Calculated properties

HSE06 gives interstitial C near the interface of SiO2 on the polar faces of 4H-SiC (model 3) (5.4 Å into the 4H-SiC from interface 2, the C face, (000-1), of 4H-SiC against SiO2, bonded to 1 C + 2 Si at charge +2, bonded to 4 Si at charge -2) (remark: one site in one model; this method missed its lab check) a Hubbard U of the defect level, U_eff, with q = +1 as the middle charge state of 0.75 eV and a Hubbard U of the defect level, U_eff, with q = 0 as the middle charge state of 1.14 eV.
HSE06 predicts that an As vacancy close to the interface between Al2O3 and the As-terminated In0.5Ga0.5As(001) surface (3.8 Å into the In0.5Ga0.5As from interface 1, the upper As-terminated (001) face of In0.5Ga0.5As against Al2O3, at a site bonded to 2 Ga + 2 In) (remark: one site in one model; includes a wider rearrangement of the stack; this method missed its lab check) has a Hubbard U of the defect level, U_eff, with q = +2 as the middle charge state of -0.83 eV and a Hubbard U of the defect level, U_eff, with q = +1 as the middle charge state of 1.28 eV.